Computed values

Task: estimate the r²SCAN+rVV10 result for CuLaBaS₃ in Pnma, no. 62 (temp. 300 K).
Answer: cubic force at classical thermal amplitudes (% of harmonic) 20, four-phonon share of heat-carrying phonon scattering in per cent 12 and percentage contribution of tunneling to thermal conductivity 9

Task: estimate the r²SCAN+U and HSE06 result for BaFe₂P₂O₈ in P1, no. 1 (remark: signs depend on the cell's orientation).
Answer: piezoelectric charge constant (d21) -0.6 pC/N, piezoelectric charge constant (d22) 0.4 pC/N, piezoelectric charge constant (d23) -0.4 pC/N, piezoelectric charge constant (d24) -7.5 pC/N, piezoelectric charge constant (d25) -0.5 pC/N and piezoelectric charge constant (d26) 5.2 pC/N

Task: estimate the HSE06 with spin–orbit coupling result for electron carriers in TiP₂O₇ (titanium pyrophosphate) in Pa-3, no. 205.
Answer: Seebeck coefficient α for a doping density of 1e+18/cm³ at room temperature -631 μV/K, Seebeck coefficient α for a doping density of 1e+19/cm³ at room temperature -434 μV/K, Seebeck coefficient α for a doping density of 1e+20/cm³ at room temperature -241 μV/K and Seebeck coefficient α for a doping density of 1e+21/cm³ at room temperature -83 μV/K

Q: What does r2SCAN give for phenakite-type FLiBe (temp. 600 K)?
A: The median mean free path of heat-carrying phonons is 11 nm, the median group velocity v_g of the heat carriers is 2.7 km s⁻¹ and the median phonon lifetime (heat-carrying modes) is 3.5 ps.

Task: estimate the r2SCAN result for Si 2p in high-pressure clinoenstatite (magnesium metasilicate) in C2/c, no. 15 (reference: silicon, in space group 227).
Answer: binding energy E_B (E_VBM = 0) 100.05 eV, XPS binding energy shift 1.26 eV, initial-state term of the binding energy shift ΔE_B -1.16 eV and final-state contribution to the CLS 2.42 eV

Q: What does r²SCAN+rVV10 give for AlYSe₃ in Pm, no. 6 (temp. 300 K)?
A: The phonon thermal conductivity (κ_ph) is 1.7 W/m·K, the isotopically pure lattice thermal conductivity is 1.7 W/m·K, the lattice thermal conductivity of a polycrystal with 100 nm grains is 1.4 W/m·K, the phononic thermal diffusivity is 1.2 mm²/s, the volumetric specific heat at constant volume is 1.38 MJ/(m³ K) and the specific-heat-weighted anharmonic phonon linewidth in percent of frequency is 2.8.

Q: What does r2SCAN give for Mg3Ni20P6 in Fm-3m (remark: may be too low, without LO-TO splitting)?
A: The maximum phonon wavenumber is 460 cm-1.

Q: What does r2SCAN give for Be2PN3 in Cmc21 (at 300 K)?
A: The a-axis lattice thermal conductivity is 96 W/m·K, the κ_L along b is 110 W/m·K and the c-axis lattice thermal conductivity is 140 W/m·K.